Computed values

Q: What does r2SCAN give for B and Hf on each other's sites in AlB2-type hafnium diboride in P6/mmm, No. 191 (charge: 0)?
A: The formation energy of a close antisite pair is 14.59 eV.

Q: What does r2SCAN give for Cu and Si on each other's sites in CaCu2Si2 in I4/mmm, No. 139 (charge: 0)?
A: The formation energy of a close antisite pair is 1.07 eV.